{"compound": "Ca₃Ti₂O₇", "space_group": "Cmc2₁", "system": "neutral V_O defect, site 4a at 0 0.32 0.55, O-rich", "method": "r²SCAN", "E_form [eV]": 5.34}
{"compound": "InAlN2", "space_group": "I-42d", "system": "Ni on In's site", "method": "r²SCAN with HSE06 band edges", "luminescence band width at 300 K for capture of an electron by the defect with charge +1 [eV]": 0.43}
{"compound": "Zr₄N₅", "space_group": "C2/m", "method": "r²SCAN", "formation energy per atom [eV atom⁻¹]": -1.84}
{"compound": "RhS₂Br₁₂", "space_group": "R-3m", "method": "r²SCAN+rVV10", "monolayer total magnetic moment [μB per formula unit]": 1, "layer thickness between outermost atomic planes [Å]": 2.92, "relaxation strain of the exfoliated layer [%]": -1.3, "bulk layer spacing d [Å]": 4.76, "closest atomic contact between neighboring layers [Å]": 3.11}
{"compound": "Nb₄V₂Si₅ (011)", "space_group": "Ibam", "system": "NbVSi termination above Nb", "method": "r²SCAN", "outward displacement of the outermost Si atoms relative to the slab centre [Å]": 0.05, "outward displacement of the outermost Nb atoms relative to the slab centre [Å]": -0.20, "outward displacement of the outermost V atoms relative to the slab centre [Å]": -0.17}
{"compound": "Cd₂Sn₂SbP₃ (20-1)", "space_group": "C2", "system": "half a plane of P termination above Sn, from the bulk band edges", "method": "r²SCAN+rVV10", "ionisation energy [eV]": 4.86}
{"compound": "YSnF₇", "space_group": "P2₁/c", "system": "Snᵢ defect, in the growth that favours it most", "method": "r²SCAN with HSE06 band edges", "remark": "further charges may be stable", "energy of defect formation with the Fermi level at the gap centre [eV]": -0.19}
{"compound": "ZrFe4P2", "space_group": "P42/mnm", "system": "(100) surface, ending in P over Fe", "method": "r²SCAN", "direction-averaged surface stress (tensile positive) [N/m]": 0.7}